Computed values

Al4IrCeGe2 (#123); mBEEF (remark: doubtful); ΔH_f -0.67 eV/atom
L12 TiCo3 (Pm-3m), +3% biaxial strain in the (110) plane, other dimensions held; DFT (PBEsol); avg. NN distance r_NN 2.514 angstrom; shortest Ti–X distance (X in the first shell) 2.514 angstrom; distance from Ti to its farthest first-shell neighbor 2.590 angstrom
Ba4Rh2AuZn (P-6m2); DFT (PBEsol); ΔH_f -0.31 eV/atom
Ag2AsOF5 (#44), +1% biaxial strain in the (001) plane; r2SCAN meta-GGA; volume per atom 17.1 Å3/atom